At the r2SCAN meta-GGA level, BaLa$_{2}$PtO$_{5}$ (space group P4/mbm) shows a highest directional κ$_{L}$ at 300 K (r2SCAN) of 2.76 W/m·K.
At the r2SCAN meta-GGA level, melilite-type Ca$_{2}$BeSi$_{2}$O$_{7}$ shows a highest directional κ$_{L}$ at 300 K (r2SCAN) of 3.90 W/m·K.
At the r2SCAN meta-GGA level, Ruddlesden–Popper Sr$_{3}$Ti$_{2}$O$_{7}$ shows a highest directional κ$_{L}$ at 300 K (r2SCAN) of 5.69 W/m·K.
At the r2SCAN meta-GGA level, YAl3N4 (space group Cm) shows a highest directional κ$_{L}$ at 300 K (r2SCAN) of 43.18 W/m·K.